Computed values

RPA@PBEsol//r2SCAN+rVV10 run on amorphous HfO2 with an initial OH density of 6.7 × 10¹⁴ cm⁻², after adsorbing 3.3 × 10¹⁴ HCl cm⁻², reaction HCl(g) → HCl(surface, split or whole), 1.20 nm^2 surface supercell (remark: not checked against measurements; a rebuilt layer, which a real surface needn't reach; one patch of a glass that a learned potential made) finished: coverage-averaged reaction energy, 0 → this coverage = -1.26 eV
RPBE//r2SCAN+rVV10 run on S adsorbed on clean Mo(110), coverage 14.3 nm⁻², reaction H2S(g) → S(surface) + H2(g), 0.84 nm^2 surface supercell (remark: r2SCAN+rVV10 missed its lab check; a rebuilt layer, which a real surface needn't reach) finished: coverage-averaged reaction energy, 0 → this coverage = -1.28 eV
HSE06//r2SCAN+rVV10 run on SiO2(0001) (α-quartz, initially bare, Si-O-Si terminated) after O → 2 Cl substitution at 1.4 sites/nm², reaction O(surface) + Cl2(g) → 2 Cl(surface) + 1/2 O2(g), 1.44 nm^2 surface supercell (remark: not checked against measurements; a rebuilt layer, which a real surface needn't reach) finished: coverage-averaged reaction energy, 0 → this coverage = 1.03 eV
HSE06//r2SCAN+rVV10 run on initially bare Si0.5Ge0.5(100), with buckled dimers (p(2×2)), after adsorbing 1.6 F per nm², reaction 1/2 F2(g) → F(surface), 1.23 nm^2 surface supercell (remark: r2SCAN+rVV10 missed its lab check on metals; one random arrangement of the alloy) finished: coverage-averaged reaction energy, 0 → this coverage = -4.51 eV
HSE06//r2SCAN+rVV10 run on fluorinated monoclinic ZrO2(001), with 7.5 bridging F per nm², after adsorbing 5.6 HF per nm², reaction HF(g) → HF(surface, split or whole), 1.07 nm^2 surface supercell (remark: not checked against measurements; a rebuilt layer, which a real surface needn't reach) finished: coverage-averaged reaction energy, 0 → this coverage = -1.18 eV, mean energy of reaction for raising the coverage from 3.7 per nm² to this value = -0.92 eV
HSE06//r2SCAN+rVV10 run on fluorinated α-Al2O3 (0001) surface, bridging F density 15.3 nm⁻², following replacement of 2.2 O nm⁻² at 2 F per O, reaction O(surface) + 2 HF(g) → 2 F(surface) + H2O(g), 1.37 nm^2 surface supercell (remark: not checked against measurements; a rebuilt layer, which a real surface needn't reach) finished: coverage-averaged reaction energy, 0 → this coverage = -0.52 eV, mean energy of reaction for raising the coverage from 1.5 per nm² to this value = -1.42 eV
RPBE//r2SCAN+rVV10 run on reconstructed, initially clean β-Ga2O3(010) surface with 20.4 adsorbed H atoms per nm², reaction H(g) → H(surface), 1.37 nm^2 surface supercell (remark: not checked against measurements; a rebuilt layer, which a real surface needn't reach) finished: coverage-averaged reaction energy, 0 → this coverage = -2.35 eV
rev-vdW-DF2//r2SCAN+rVV10 run on O adsorbed on clean W(110), coverage 1.2 nm⁻², reaction H2O(g) → O(surface) + H2(g), 0.85 nm^2 surface supercell (remark: r2SCAN+rVV10 missed its lab check) finished: coverage-averaged reaction energy, 0 → this coverage = -1.88 eV
RPBE//r2SCAN+rVV10 run on O-covered Ge(100) at 3.1 O atoms/nm², starting from the clean p(2×2) buckled-dimer surface, reaction 1/2 O2(g) → O(surface), 1.28 nm^2 surface supercell (remark: r2SCAN+rVV10 missed its lab check on metals; a rebuilt layer, which a real surface needn't reach) finished: coverage-averaged reaction energy, 0 → this coverage = -2.24 eV, mean energy of reaction for raising the coverage from 1.6 per nm² to this value = -2.47 eV
rev-vdW-DF2//r2SCAN+rVV10 run on O adsorbed on clean Al(111), coverage 10.9 nm⁻², reaction H2O(g) → O(surface) + H2(g), 0.83 nm^2 surface supercell (remark: r2SCAN+rVV10 missed its lab check) finished: coverage-averaged reaction energy, 0 → this coverage = -2.34 eV
HSE06//r2SCAN+rVV10 run on rearranged form of bare β-Si3N4(0001), after replacing 2 N by 3 O at 2.0 places per nm², reaction 2 N(surface) + 3 H2O(g) → 3 O(surface) + 2 NH3(g), 1.50 nm^2 surface supercell (remark: not checked against measurements; a rebuilt layer, which a real surface needn't reach; its edge-sharing tetrahedra may be unusually reactive) finished: coverage-averaged reaction energy, 0 → this coverage = -5.49 eV, mean energy of reaction for raising the coverage from 1.3 per nm² to this value = -6.51 eV
r2SCAN+rVV10 run on initially bare Cu(110), after adsorbing 11.2 N per nm², reaction 1/2 N2(g) → N(surface), 0.72 nm² cell (remark: this method missed its lab check; a rebuilt layer, which a real surface needn't reach) finished: coverage-averaged reaction energy, 0 → this coverage = 0.51 eV, mean energy of reaction for raising the coverage from 8.4 per nm² to this value = 0.87 eV